Within r2SCAN meta-GGA, KHTeOF4 in P21 is found to have an isochoric specific heat capacity (298 K) of 0.600 kJ/(kg K).
Within r2SCAN+rVV10, In₂PaBr₆ in P2₁/c is found to have an isochoric specific heat capacity (298 K) of 0.235 kJ/(kg K).
Within r2SCAN meta-GGA, monazite samarium phosphate is found to have an isochoric specific heat capacity (298 K) of 0.407 kJ/(kg K).
melilite-type Ba₂CoSi₂O₇ was studied in r2SCAN+U, where its isochoric specific heat capacity (298 K) equals 0.431 kJ/(kg K).
AgInGeSe₄ in I-4 was studied in r2SCAN+rVV10, where its isochoric specific heat capacity (298 K) equals 0.272 kJ/(kg K).
Within r2SCAN+rVV10, C₇H₆BFO₃ in P-1 is found to have an isochoric specific heat capacity (298 K) of 1.07 kJ/(kg K).
Within r2SCAN+U, Cu₂NiGeO₄ in P2/m is found to have an isochoric specific heat capacity (298 K) of 0.469 kJ/(kg K).
YSc(AsO₄)₂ in I-4m2 was studied in r2SCAN meta-GGA, where its isochoric specific heat capacity (298 K) equals 0.529 kJ/(kg K).
Within r2SCAN+rVV10, ordered Ba₀.₂₅Ca₀.₇₅Se in P6₃/mmc is found to have an isochoric specific heat capacity (298 K) of 0.334 kJ/(kg K).
Tb₂Te₄O₁₁ in C2/c was studied in r2SCAN meta-GGA, where its isochoric specific heat capacity (298 K) equals 0.333 kJ/(kg K).
Within r2SCAN meta-GGA, MgGa₂TeO₆ in C2/c is found to have an isochoric specific heat capacity (298 K) of 0.485 kJ/(kg K).
Within r2SCAN+rVV10, As₂Te₂S in P-1 is found to have an isochoric specific heat capacity (298 K) of 0.270 kJ/(kg K).
Within r2SCAN meta-GGA, Rb2PbO3 in Cmc21 is found to have an isochoric specific heat capacity (298 K) of 0.311 kJ/(kg K).
Within r2SCAN meta-GGA, CaAgTeF in P4/nmm is found to have an isochoric specific heat capacity (298 K) of 0.322 kJ/(kg K).
AgMg₂F₅ in Cmcm was studied in r2SCAN meta-GGA, where its isochoric specific heat capacity (298 K) equals 0.669 kJ/(kg K).
Within r2SCAN meta-GGA, SrAl2(PO4)2F2 in P212121 is found to have an isochoric specific heat capacity (298 K) of 0.655 kJ/(kg K).